Within SOGGA, Cu_i (q = 0) in KVS2O8 in C2/m (supercell of 36 atoms) is found to have a net spin magnetization integrated over the cell of 7 μB and a maximum site-projected spin moment of 2.192 μB.
Y substituting for Hf in HfS3 in P21/m (1 in 8) was studied in SCAN, where its net spin magnetization integrated over the cell equals 1 μB and its maximum site-projected spin moment equals 0.072 μB.
Va_Ra (q = 0) in RaB2SnO6 in R-3 (supercell of 40 atoms) was studied in r2SCAN, where its net spin magnetization integrated over the cell equals 2 μB and its maximum site-projected spin moment equals 0.130 μB.
Re_Zn in InGaZnO4 in R3m (1 out of 4) was studied in LDA (remark: doubtful), where its net spin magnetization integrated over the cell equals 0.107 μB and its maximum site-projected spin moment equals 0.092 μB.
Within vdW-DF2, Hg_Tl in SrTl2O2 in R-3m (1 out of 14) is found to have a net spin magnetization integrated over the cell of 1.001 μB and a maximum site-projected spin moment of 0.227 μB.
Mn_Nb (site 1 of 2) in Nb3Ni5Sb5 in P1 (1 out of 6) was studied in MS-B86bl (remark: doubtful: the moment doesn't fit the electron count, so bands are partly filled on this k-mesh), where its net spin magnetization integrated over the cell equals 2.15 μB and its maximum site-projected spin moment equals 3.681 μB.
Within r2SCAN, Re_Fe in LiLa2FeO6 in R-3 (1 out of 4) (remark: not the ground state) is found to have a net spin magnetization integrated over the cell of 7 μB and a maximum site-projected spin moment of 1.993 μB.
Va_Mn (q = 0) in Mn2Cr3AlS8 in R-3m (supercell of 28 atoms) was studied in r2SCAN+rVV10 (remark: doubtful: the moment doesn't fit the electron count, so bands are partly filled on this k-mesh), where its net spin magnetization integrated over the cell equals 2.778 μB and its maximum site-projected spin moment equals 4.201 μB.